Simulation summary

Q: What does TASK give for a V_O–NH complex near the a-SiO<sub>2</sub>/a-InGaZnO<sub>4</sub> interface (model 2) (in the amorphous InGaZnO<sub>4</sub>, 1.3 Å away from interface 2) (remark: one site in one model; the glass itself may hold the carrier; the passivant doesn't stay bonded at the defect; includes a wider rearrangement of the stack; an unsure charge correction; its depth differs with its charge; the same calculation in HSE06 missed its lab check)?
A: The transition level above valence band of amorphous InGaZnO4 (+4/+2) is 0.46 eV.